Calculated properties

compound, system, theory, remark, electronic reaction energy [eV], reaction free energy with each gas at 1 bar (200 °C) [eV], reaction free energy with each gas at 1 bar (300 °C) [eV], reaction free energy with each gas at 1 bar (400 °C) [eV]
the reaction TaF5(g) + 13/2 Si2H6(g) → TaSi2(s) + 5/4 SiF4(g) + 39/4 SiH4(g), -, optB88-vdW//rev-vdW-DF2, "this method missed its lab check, putting depositions too far uphill", -3.20, -4.58, -4.84, -5.08
reaction Mo((CH3)3CN)2Cl2(g) + 3/4 (CH3)2NNH2(g) → Mo(s) + 5/2 CH3C(CH3)NH(g) + 3/4 CH3NCH2(g) + 1/4 CH3CN(g) + 2 HCl(g), -, r²SCAN+rVV10//rev-vdW-DF2, "this method missed its lab check, putting depositions too far uphill", 3.35, 0.07, -0.53, -1.13
reaction Rh(Me-amd)(CO)2(g) + 4 H2O(g) → Rh(s) + 2 CO2(g) + 2 HCN(g) + 2 CO(g) + 15/2 H2(g), "Me-amd: N,N'-dimethylacetamidinate", RPBE//rev-vdW-DF2, "this method missed its lab check, putting depositions too far uphill", 6.06, -0.64, -1.70, -2.76
reaction RuH2(PF3)4(g) + 2 O2(g) → Ru(s) + 4 POF3(g) + H2(g), -, RPBE//rev-vdW-DF2, "this method missed its lab check, putting depositions too far uphill", -8.63, -9.74, -9.96, -10.17
reaction Ti(CH3CH(CH3)O)4(g) + 2 SiH4(g) → TiSi2(s) + 4 CH3C(CH3)O(g) + 6 H2(g), -, optB88-vdW//rev-vdW-DF2, "this method missed its lab check, putting depositions too far uphill", 5.75, 0.27, -0.71, -1.69
reaction 3/2 Rh(s) + O3(g) → 3/2 RhO2(s), -, RPBE//rev-vdW-DF2, not checked against measurements, -4.22, -3.10, -2.88, -2.67
process that consumes Ir(CH2CHCH2)3(g) and 9 NH3(g) and evolves 9 HCN(g) and 33/2 H2(g) per atom of solid iridium deposited, -, r²SCAN+rVV10//rev-vdW-DF2, "this method missed its lab check, putting depositions too far uphill", 20.44, 6.95, 4.91, 2.82
reaction Co(iPr-amd)2(g) + AlH(CH3)2(g) → CoAl(s) + 2 CH3CN(g) + 5 C2H4(g) + 2 HCN(g) + 5/2 H2(g) + 2 CH4(g), "iPr-amd: N,N'-diisopropylacetamidinate", r²SCAN+rVV10//rev-vdW-DF2, "this method missed its lab check, putting depositions too far uphill", 8.31, -1.03, -2.72, -4.40
reaction 2 NiAl(s) + Al(C2H5)3(g) → Ni2Al3(s) + 9/4 C(s) + 15/4 CH4(g), -, r²SCAN+rVV10//rev-vdW-DF2, "this method missed its lab check, putting depositions too far uphill", -2.75, -4.18, -4.45, -4.71
reaction IrCp(CO)2(g) + 3/2 Al(CH3)2Cl(g) → IrAl(s) + 1/2 AlCl3(g) + CpH(g) + 3/2 C2H2(g) + 2 CO(g) + 5/2 H2(g), -, rev-vdW-DF2, "this method missed its lab check, putting depositions too far uphill", 4.35, 0.89, 0.29, -0.30
reaction NiCp2(g) + Si2H6(g) → NiSi2(s) + 2 CpH(g) + 2 H2(g), -, rev-vdW-DF2, "this method missed its lab check, putting depositions too far uphill", -2.46, -3.44, -3.65, -3.85
net deposition reaction Mo(PF3)6 (g) + 2 SiH3CH3 (g) -> MoSi2 (s) + 6 PF3 (g) + 2 H2 (g) + 2 CH4 (g), -, RPBE//rev-vdW-DF2, "this method missed its lab check, putting depositions too far uphill", -0.20, -5.39, -6.39, -7.37
reaction Ir(EtCp)(cod)(g) → Ir(s) + 39/4 C(s) + 21/4 CH4(g), "cod: 1,5-cyclooctadiene", rev-vdW-DF2, "this method missed its lab check, putting depositions too far uphill", -5.79, -8.85, -9.42, -9.96
reaction 3/2 [RhCl(CO)2]2(g) + 11 SiH3Cl(g) → Rh3Si4(s) + 7 SiCl2(g) + 6 CO(g) + 33/2 H2(g), -, RPBE//rev-vdW-DF2, "this method missed its lab check, putting depositions too far uphill", 7.10, -4.22, -6.32, -8.43
reaction 3 Ir(CH2CHCH2)3(g) + 5 SiH3CH3(g) → Ir3Si5(s) + 9 CH3CHCH2(g) + 5/2 C2H4(g) + 11/2 H2(g), -, r²SCAN+rVV10//rev-vdW-DF2, "this method missed its lab check, putting depositions too far uphill", -7.87, -14.31, -15.61, -16.91
reaction 14/3 RhAl(s) + [RhCl(PF3)2]2(g) → 2/3 AlCl3(s) + 4 AlF3(s) + 28/9 Rh2P(s) + 4/9 RhP2(s), -, optB88-vdW//rev-vdW-DF2, "this method missed its lab check, putting depositions too far uphill", -21.25, -19.42, -19.04, -18.67
reaction Nb(CH3O)5(g) + Si2H6(g) → NbSi2(s) + 5 CO(g) + 21/2 H2(g), -, optB88-vdW//rev-vdW-DF2, "this method missed its lab check, putting depositions too far uphill", 9.39, -0.61, -2.29, -3.97
reaction WOCl4(g) + 5 SiH4(g) → WSi2(s) + 2 SiCl2(g) + SiO(g) + 10 H2(g), -, optB88-vdW//rev-vdW-DF2, "this method missed its lab check, putting depositions too far uphill", 1.51, -2.89, -3.72, -4.57
reaction CoCp2(g) → Co(s) + 15/2 C(s) + 5/2 CH4(g), -, RPBE//rev-vdW-DF2, "this method missed its lab check, putting depositions too far uphill", -3.97, -4.63, -4.75, -4.87